DFT results

r2SCAN+rVV10 run on Si(100)-p(2×2) (clean, buckled dimers), band of the antisymmetric C-H stretch of CH2 bonded to C and N (the higher in wavenumber of 2 such; one mode per cell) at the reacting site after the step Hf(NEtMe)4 → Hf(NEtMe)3* + NEtMe*, 1.2 nm² per periodic cell (remark: not checked against measurements; this method's intensities are noisy on Si and Ge, and weak ones by twofold or more; the product may have lower forms) finished: IR intensity per cell with the field normal to the surface = 0.1 km/mol